Calculated properties

When the recoil ejection of O from the surface of bare hexagonal La2O3(0001) (kick along the outward normal to the O atom, which has 3 O-La bonds to the surface and is outermost, 1.20 nm² cell at 0 K, one trajectory after a recoil of 10.56 eV) is calculated with r2SCAN molecular dynamics, the magnetic moment within the O's atomic spheres (at 4.83 fs) is 0.00 μB, the magnetic moment within the O's atomic spheres (at 9.97 fs) is 0.00 μB, the magnetic moment within the O's atomic spheres (at 14.81 fs) is 0.00 μB, the magnetic moment within the O's atomic spheres (at 21.71 fs) is 0.63 μB, the magnetic moment within the O's atomic spheres (at 30.02 fs) is 0.86 μB and the magnetic moment within the O's atomic spheres (at 37.79 fs) is 0.92 μB.

When the band of the bend of IrH bonded to 9 Ir (the lower in wavenumber of 2 such; one mode per cell) at the reacting site after the step Pt(MeCp)Me3 → C9H15Pt* + H* (Pt(MeCp)Me3 dissociates at a C-H bond of the ring's methyl) on Ir(111), with a quarter layer of O in fcc hollows (2×2) (1.0 nm² cell) is calculated with rev-vdW-DF2 (remark: such values missed their lab check in r2SCAN+rVV10; the product may have lower forms), the harmonic wavenumber is 464 cm-1.

We ran GGA-PBEsol on the band of the O-H stretch of OH bonded to Ga (the higher in wavenumber of 2 such; one mode per cell) at the reacting site after the step O-H* + SiMe3(NMe2) → O-SiMe3* + HNMe2 on GaAs(110) with all Ga on-top sites singly occupied by OH and all As on-top sites by H (1.4 nm² cell) (remark: not checked against measurements; the product may have lower forms) and found that its infrared intensity (per cell, field normal to the surface) is 7.9 km/mol.

We ran r²SCAN on an O atom (bonded to 1 In, 1 Ga and 1 Zn; 3.46 Å from the defect) at interstitial H (charge -1; as H on metal; nearest metals Ga at 1.5 Å, In at 2.3 Å, Ga at 3.4 Å, Ga at 3.7 Å and Zn at 3.8 Å) in amorphous In-Ga-Zn-O (In:Ga:Zn = 3:2:1) (remark: not checked against measurements; a learned potential made the glass; usually not the lowest form at this charge; includes a lasting rearrangement of the glass; without the cell's charged background, about 0.2 eV higher per unit of positive charge; with the core hole its sign may differ) and found that its initial-state O 1s binding-energy shift (relative to its element's mean in the defect-free film) is -0.31 eV and its initial-state O 1s binding-energy shift (relative to the same atom without the defect) is -0.20 eV.

We ran LAK with a full core hole on r2SCAN geometries on an O atom (neighbours Ga at 1.86 Å (which has 5 O), Ga at 1.88 Å (4 O), Ga at 2.01 Å (4 O); 2.1 Å from the defect) at an O vacancy (charge +2; the missing O was bonded to 3 Ga; nearest metals Ga at 1.9 Å, Ga at 2.2 Å, Ga at 2.9 Å, Ga at 3.0 Å and Ga at 3.2 Å) in Ga2O3 in the amorphous phase (remark: such values missed their lab check; a learned potential made the glass; includes a lasting rearrangement of the glass) and found that its shift of the onset of the O K-edge absorption (relative to the same atom without the defect) is 0.22 eV and its shift of the centroid of the O K-edge absorption (relative to the same atom without the defect) is -0.15 eV.

We ran r²SCAN on Zn in solid solution in cubic cobalt disilicide in Fm-3m (rich limits set by the pure elements or spontaneous vacancies, ignoring other compounds) (remark: this method missed its lab check; this route is in doubt) and found that its equilibrium activation energy of diffusion by Si vacancies, from its most stable site (Co-rich) is 3.04 eV and its equilibrium activation energy of diffusion by Si vacancies, from its most stable site (Si-rich) is 4.25 eV.

When a H(i)-W(Hf) pair in m-hafnium oxide (net spin 2 μB at charge -1 and 1 μB at charge -2, in a metastable form at charge -2) is calculated with DD-r2SCAN, the transition level above valence band (-1/-2) is 6.16 eV and the transition level below conduction band (-1/-2) is 0.42 eV.

We ran PBEsol on rescaled r2SCAN geometries on cleavage along the (10-10) plane of hexagonal AuSn in P63/mmc (NiAs-type structure, cut between atomic planes 1.26 Å apart, with Sn outermost on both sides) (remark: not checked against measurements) and found that its relaxed work of separation (both faces together, in the 1×1 cell) is 1.394 J/m², its rigid work of separation (both faces together, unrelaxed) is 1.459 J/m² and its peak traction (in rigid separation, estimated at r2SCAN's peak opening) is 9.71 GPa.